Computed values

We ran PET-MAD-S 1.6 (machine-learned potential) on Zr2InC MAX phase and found that its volume is 18 Å³/atom.